DFT results

Cl6 Pb1 Ra1 (R-3) by MS1 → harmonic average of the effective mass of holes over crystal directions 2.575 m₀
Br6 K1 Pb2 Tl1 (R3) by r²SCAN → electron effective mass 0.84 m₀
CsClF2 (P63/mmc) by WC (remark: doubtful) → harmonic average of the effective mass of holes over crystal directions 4.336 m₀
NbRuCo4 (F-43m), +1.5% biaxial strain in the (111) plane by PBEsol → strain energy 6.447 meV per atom, average in-plane stress (σ$_{xx}$ + σ$_{yy}$)/2 (tensile > 0) 6.027 GPa
Al2 Co3 Fe1 (P4/mmm), uniaxial [001] strain of -0.5% by PBEsol → calculated energy gap 0.00 eV
C$_6$H$_6$IN (P2$_1$/m) by HSE06+D3(BJ) (remark: doubtful: it includes the strain energy of another functional's geometry) → formation enthalpy -0.04 eV atom⁻¹
Co1 Ge1 Hf1 (Pnma), (010) plane strained biaxially by +3% by PBEsol → calculated energy gap 0.00 eV
Au1 C1 N1 (P6mm) by r2SCAN+D3(BJ) → formation enthalpy 0.33 eV atom⁻¹
As5 In6 P1 (C222), (100) plane strained biaxially by +3% by HSE06 → calculated energy gap 0.16 eV
Cu3 Nb1 V2 (P4/mmm) by TM → calculated energy gap 0.00 eV
Ag1 Ba1 Hf1 K1 S4 (P-42c) by PBEsol → calculated energy gap 1.49 eV
Al1 Co1 Ru1 V1 (P4mm) by PBEsol → mean density of states in a window of roughly ±0.2 eV centred on E$_F$ 0.790 states/eV per atom, mean Fermi velocity ⟨v$_F$⟩ 1.801 10⁵ m/s, DOS spin polarization near E$_F$ 41.24 %, modulus of rigidity (Hill average) 110.0 GPa, modulus of elasticity (Hill average) 283.7 GPa, c$_{11}$ 342.4 GPa
O2 Zn1 (Pa-3), uniaxial [110] strain of +3% by PET-OMat-S+D3(BJ) (machine-learned potential) → strain energy 4.033 meV per atom, axial stress under uniaxial loading (tensile positive) 4.373 GPa
Cr1 Fe3 Nb2 (P6$_3$/mmc), uniaxial [0001] strain of +1.2% by PBEsol → calculated energy gap 0.00 eV
Cu1 I5 Na4 (R-3m) by r²SCAN → formation enthalpy -1.28 eV atom⁻¹
Co4 Fe1 Ni5 (P4/mmm) by SOGGA → formation enthalpy 0.13 eV atom⁻¹